Computed values

ωB97M-V/SMD//B3LYP-D4 predicts that the first transition state in the aqueous cleavage of the In-O bond of In(OH)2(H2O)-OZn(OH)(H2O)2 (a cluster model of an oxide of In, Ga, Zn or Sn, such as IGZO or ITO) by oxalic acid (3 further explicit waters, etchant at 1 mol/L, a path on which the metal first binds the new group; at this point: In-O forms) has a In-O Wiberg bond order (forming bond) of 0.15.
ωB97M-V/SMD//B3LYP-D4 predicts that the third TS in the In-O bond-breaking reaction between HF2⁻(aq) and the In2O3 model cluster In(OH)F(H2O)-OIn(OH)2(H2O) (3 further explicit waters, etchant at 1 mol/L, a path on which the metal first binds the new group; at this point: In-O breaks) has a In-O Wiberg bond order (bond to the leaving group) of 0.05, an intrinsic atomic orbital charge on the central In of 1.64 e and an intrinsic atomic orbital charge on the leaving O of -0.94 e.